Computed values

Q: What does HSE06 give for ordered Mg₀.₅Cd₀.₁₂₅Zn₀.₃₇₅O (Pm)?
A: The calculated maximum gap around the Fermi energy is 3.073 eV and the calculated ε(lowest unoccupied) − ε(highest occupied) is 3.073 eV.

Q: What does GGA-PBEsol give for neutral Cl on the I site (Cl(I)) in Cs₂TeCl₄I₂ (I4/m) (36-atom cell)?
A: The calculated maximum gap around the Fermi energy is 1.676 eV and the calculated ε(lowest unoccupied) − ε(highest occupied) is 1.676 eV.

Task: estimate the r²SCAN result for neutral interstitial C (Cᵢ) in Ag₅Al₇ (Pm) (24-atom cell, Al-rich).
Answer: ΔEf 1.24 eV

Task: estimate the LDA result for Ru₁₀Pd₂Ga₁₁Pb (P1).
Answer: electronic density of states near the Fermi level (within about 0.4 eV) 0.578 states/eV per atom

Q: What does LDA give for a S atom occupying a P lattice site (S(P)) in B₂NP (Pmc2₁) (1 in 16) (remark: doubtful: it includes the strain energy of another functional's geometry)?
A: The substitution energy is 1.24 eV.

Q: What does HSE06 give for ordered In₀.₅Al₀.₅P₀.₂₅As₀.₇₅ (Cmm2)?
A: The Hill-averaged shear modulus GH is 38.12 GPa, the VRH-averaged elastic modulus E is 96.86 GPa, the polycrystalline Poisson's ratio ν (Hill average) is 0.270, the theoretical Vickers hardness (Hv, empirical model) is 5.756 GPa, the aggregate compressional wave velocity VP is 5.176 km/s and the S-wave velocity of the polycrystalline material is 2.904 km/s.

Q: What does r²SCAN give for the (110) surface of WRu2Al (Fm-3m) (6.4 Å film)?
A: The mean nearest-neighbour distance is 2.576 Å, the slab thickness d between the centres of the outermost atoms is 4.737 Å and the shortest interatomic distance is 2.546 Å.

Q: What does GGA-PBEsol give for a (0001)-oriented surface of HfPd₃ (R3̄m) (4.6 Å film)?
A: The surface formation energy is 1.87 J/m2.

Task: estimate the EAM (force field) result for WPt₄ (I4/m).
Answer: Hill-averaged shear modulus GH 37.46 GPa, VRH-averaged elastic modulus E 106.4 GPa, elastic constant C11 265.3 GPa, elastic constant C12 198.9 GPa, elastic constant C13 206.8 GPa and elastic constant C33 245.6 GPa

Task: estimate the r²SCAN result for TiV₂Sb (P4₂/mmc).
Answer: cell parameter a 5.016 Å and unit-cell edge length c 4.972 Å

Q: What does BEEF-vdW give for a (110)-oriented surface of Hf₃SiC (Cmcm) (13.0 Å film)?
A: The work function φ is 3.79 eV.

Q: What does GGA-PBEsol give for the (101) surface of AgSn4 (P4/nbm) (4.4 Å film)?
A: The work function φ is 4.26 eV.

Task: estimate the PET-OMAD-S (machine-learned potential) result for the neutral Zn vacancy (V(Zn)) (site 5 of 6) in CdZn₆Te₇ (R3m) (42-atom cell, from the pure elements).
Answer: ΔEf 2.14 eV

Task: estimate the GGA-PBEsol result for a Ga atom occupying a Ge lattice site (Ga(Ge)) (6-fold site) in ordered Sn₀.₄Ge₀.₆S₀.₂Te₀.₈ (Cm) (1 in 9) (remark: doubtful: it relaxed to a cell whose proportions differ from the given one's by over 8%).
Answer: substitution energy -0.16 eV

Q: What does GGA-PBEsol give for the neutral Ca vacancy (V(Ca)) in CaIn₅O₈ (F4̄3m) (56-atom cell, from the pure elements) (remark: doubtful)?
A: The ΔEf is 4.86 eV.

Task: estimate the MACE-MPA-0 (machine-learned potential) result for a (101̄0)-oriented surface of CaZnO₂ (P3₁21) (6.3 Å film).
Answer: surface formation energy 0.92 J/m2